DFT results

| crystal | symmetry | case | measured | method | remark | result |
|---|---|---|---|---|---|---|
| the reaction CH3CH2OH* + Cl* → CH3CH2O* + HCl* on W(110) | - | - | - | r2SCAN+rVV10//rev-vdW-DF2 | the same calculation in rev-vdW-DF2 missed its lab check; a lower path, on which other bonds change too, may exist | ETS − EIS, with the reactants adsorbed separately as the initial state 1.55 eV |
| Co2Al9 | P21/c | - | formation enthalpy -330 kJ/mol | RPBE//rev-vdW-DF2 | - | E_f -0.31 eV/atom |
| pristine rutile TiO2(110) | - | reaction Ti(CF3COO)4* + 4 H* (on O) → Ti vacancy holding 4 H + Ti(CF3COO)4(g) at a top Ti atom (originally bonded to 5 O), surface unit cell of 1.15 nm² | - | ωB97M-V//r2SCAN+rVV10 | not checked against measurements; a state may be metastable; crowded by its periodic images; sensitive to the slab's thickness | desorption energy of the etching product 4.33 eV |
| α-Ga2O3 | R-3c | 300 K, relaxation-time approximation | - | PBEsol (partly with r2SCAN force constants) + Boltzmann transport (3- and 4-phonon and isotope scattering) | - | frequency up to which the spectral thermal conductivity integrates to 10% of κ_lat 0.95 THz; frequency up to which the spectral thermal conductivity integrates to 50% of κ_lat 2.5 THz; frequency up to which the spectral thermal conductivity integrates to 90% of κ_lat 7.0 THz |
| amorphous HfO2 with 6.7 OH per nm² | - | reaction O-[C5H13O2Si]* + HfCp2Me2 → O-Hf(C5H5)2Me* + [C5H13O2Si]Me* (HfCp2Me2 = bis(cyclopentadienyl)dimethylhafnium) at a full inhibitor layer of trimethoxy(propyl)silane (bound by Si(nPr)(OMe)3 + H* → SiC5H13O2* + CH4O; 2.5 per nm²), less one molecule per cell,, 1.19 nm² cell | - | r2SCAN+rVV10 | not checked against measurements; one patch of a glass that a learned potential made | energy change of reaction from isolated reactants to adsorbed products -0.24 eV |
| methyl-functionalized amorphous SiO2 (model of SiOCH) with 2.8 Si-CH3/nm² and 1.4 OH/nm² | - | reaction O-H* + MoF6 → O-MoF5* + HF, 1.45 nm² surface unit cell | - | optB88-vdW//r2SCAN+rVV10 | not checked against measurements; one patch of a glass that a learned potential made; the slab may have a lower form | energy change of reaction from isolated reactants to adsorbed products -0.60 eV; ΔE, separated reactants → separated products -0.29 eV; by-product desorption energy 0.31 eV |
| (10-14) NiCl2 | - | reaction Ni(tfac)* + Cl* + Htfac(g) → Ni(tfac)2* + HCl(g) (tfac = trifluoroacetylacetonate) at a top Ni atom (originally bonded to 5 Cl), surface unit cell of 1.44 nm² | - | ωB97M-V//r2SCAN+rVV10 | not checked against measurements | energy of reaction for ligand uptake 0.10 eV |
| Ta4N5 | I4/m | Al on N's site, the lowest of the inequivalent sites, rich limits set by the pure elements or spontaneous vacancies, ignoring other compounds | - | r2SCAN meta-GGA | not checked against measurements | dissolution energy of Al from bulk Al (Ta-rich) 0.79 eV; dissolution energy of Al from bulk Al (N-rich) 2.36 eV |
| C11b MoSi2(110) / 4 atomic planes of hcp Ti(0001) / C11b MoSi2(110) junction | - | layers given from bottom to top, coincidence supercell of 3:7:3 surface cells, strain ≤ 0.6%, close-packed directions rotated by 19° then 19° from one crystal to the next | - | LAK + Landauer transport | the same calculation in r2SCAN missed its lab check on sharp joins of pure metals; an idealized interface; sensitive to the cell, as the crystal has few channels | AR 27.6 fΩ m²; electron reflection coefficient R (mean) 74.2 %; Landauer conductance per unit area 0.02690 ×10¹⁵ S/m² |
| monoclinic HfO2(010) sandwiched between TiN(001) electrodes with an excess of 3.7 O atoms/nm² | - | Hf atom (bonded to 6 O at 1.98 to 2.40 Å; 3.4 Å into the monoclinic HfO2(010) from the electrode's outer plane) in a stack | - | PBEsol ΔSCF on r2SCAN geometries | atoms' shifts narrowly missed their lab check; one small model of the interface; the oxide's binding energies are probably too high | offset of the solid's Fermi-referenced Hf 4f binding energy from the vacuum-referenced Hf 4f ionization energy of gaseous HfF4 -8.73 eV |
| the reaction Mo((CH3)3CN)2Cl2* + Al(CH3)3* → Mo((CH3)3CN)2Cl* + Al(CH3)3Cl* on Mo(110) | - | - | - | harmonic transition-state theory on RPBE//rev-vdW-DF2 | only an estimate, as no saddle converged | log10 k_fwd (s⁻¹ per site, unit coverages) at 200 °C -2.3; log10 k_fwd (s⁻¹ per site, unit coverages) at 300 °C 0.3; log10 k_fwd (s⁻¹ per site, unit coverages) at 400 °C 2.2 |
| Hf(OMe)4 adsorbed on TiN(111), with a full layer of O in the places of the next N | - | molecular adsorption, coverage 1.08 nm⁻² | - | r2SCAN+rVV10 | an idealized termination; at best metastable, as a reacted form is lower in r2SCAN+rVV10; a bond of the surface opens | slab deformation energy 1.58 eV; deformation energy of the adsorbate 1.73 eV; interaction term of the adsorption energy, with adsorbate and surface in their deformed geometries -4.85 eV; adsorption energy contribution from nonlocal vdW correlation -0.61 eV |
| cyclo[CH(SiCl3)CHCHCHCH]* → cyclo[CH(SiCl2)CHCHCHCH]* + Cl* on Ni/Si-terminated NiSi(111) | - | - | - | harmonic transition-state theory on r2SCAN+rVV10//rev-vdW-DF2 | the same calculation in rev-vdW-DF2 missed its lab check on barriers | log10(k1/s⁻¹), forward step, T = 200 °C -0.4; log10(k1/s⁻¹), forward step, T = 300 °C 1.9; log10(k1/s⁻¹), forward step, T = 400 °C 3.6; log10(k_rev/s⁻¹) at 300 °C, per site at unit coverages -9.1; log₁₀ of the surface reaction probability per collision from the gas phase at 300 °C 0.0 |
| freestanding β-phase ZrNCl monolayer with one Cl atom replaced by O | - | - | - | HSE06 hybrid DFT | such values missed their lab check | (1+/1-) CTL above the VBM 0.86 eV; (1+/1-) CTL below the CBM 2.03 eV; ε(+1/-1) − E_vac -6.57 eV |
| initially bare Ge(100), with buckled dimers (p(2×2)), after adsorbing 4.7 HCl per nm² | - | 1.28 nm² cell | - | r2SCAN+rVV10 | a rebuilt layer, which a real surface needn't reach | q_H from Bader charge analysis, averaged over added H with 1 Ge in the first coordination shell -0.28 e; mean H-Ge bond length for added H bonded to 1 Ge 1.528 Å |
| MoCl5 adsorbed on the clean α-Al2O3(0001) surface | - | molecular adsorption, coverage 0.73 nm⁻² | - | r2SCAN+rVV10 | partly dissociated, with a bond stretched by over 18%; at best metastable, as a reacted form is lower in r2SCAN+rVV10; a bond of the surface opens | shortest bond from adsorbate Cl to surface Al 2.21 Å; shortest bond from adsorbate Mo to surface O 1.77 Å; largest adsorption-induced change in Mo-Cl bond length 0.418 Å |
| V_O with added N near the a-SiO2/a-InGaZnO4 interface | - | at a depth of 1.3 Å in amorphous InGaZnO4 from interface 1 | - | r2SCAN meta-GGA | one site in one model; not checked against measurements | detachment energy of nitrogen as a free atom, with the charge state staying at +1 3.10 eV; detachment energy of nitrogen as a free atom, with the charge state staying at 0 3.97 eV |
| interfacial C at coincident Ru(0001)/low-quartz SiO2(0001) (O-terminated) | - | 1 solute per 0.82 nm², 13:4 surface unit cell match, twist angle 13.9°, SiO2 strain -0.9% and -0.9% | - | r2SCAN meta-GGA | not checked against measurements; an idealized interface, with no sites tried inside the SiO2 | lowest segregation energy, referenced to an interstitial site in bulk Ru (negative values favour segregation) -1.15 eV |
| gas-phase ion-pair formation e⁻ + AlMe2(NHtBu) → AlMe(NHtBu)⁺ + CH3⁻ + e⁻ | - | - | - | PBE0-D3(BJ)//ωB97X-D3(BJ) | not checked against measurements | thermochemical reaction threshold ΔE(0 K) 9.33 eV |
| B2 PdBe | - | - | - | LAK | not checked against measurements; the lattice has imaginary phonons at 295 K in one or more functionals | Sharvin conductance per unit area through the (001) plane 0.934 ×10¹⁵ S/m²; Sharvin conductance per unit area through the (110) plane 0.920 ×10¹⁵ S/m²; Sharvin conductance per unit area through the (111) plane 0.954 ×10¹⁵ S/m²; ballistic conductance per area, mean over all planes 0.937 ×10¹⁵ S/m² |
| amorphous In2O3 | - | O atom (bonded to 3 In; to 4 In without the defect; 1.78 Å from the defect) at an O vacancy (charge +2; the missing O was bonded to 4 In; nearest metals In at 2.1 Å, In at 2.2 Å, In at 2.9 Å, In at 3.0 Å and In at 3.9 Å) | - | r2SCAN meta-GGA | such values missed their lab check; a learned potential made the glass | electric quadrupole coupling constant C_Q of the O-17 nucleus 5.88 MHz; η (EFG) 0.26 |
| carbon | Fd-3m | shear displacement of 1/2[110] across the (001) slip plane, glide plane in the 0.89 Å interlayer gap | - | r2SCAN meta-GGA | - | slip vector magnitude 2.517 Å |
| hydrogen loss from the Cp ligand on Co/Si-terminated CoSi(100) (C₅H₅* → cyclo[CCHCHCHCH]* + H*) | - | - | - | harmonic transition-state theory on RPBE//rev-vdW-DF2 | the barrier may be too low, as DFT didn't follow the whole path | log10(k1/s⁻¹), forward step, T = 200 °C -1.2; log10(k1/s⁻¹), forward step, T = 300 °C 1.2; log10(k1/s⁻¹), forward step, T = 400 °C 3.0; log10(k_rev/s⁻¹) at 300 °C, per site at unit coverages 5.0 |
| gas-phase dissociative electron attachment e⁻ + Ir(MeCp)(chd) → Ir(chd)⁻ + MeCp | - | chd: 1,3-cyclohexadiene | - | ωB97M-V//ωB97X-D3(BJ) | not checked against measurements | thermochemical reaction threshold ΔE(0 K) 4.88 eV |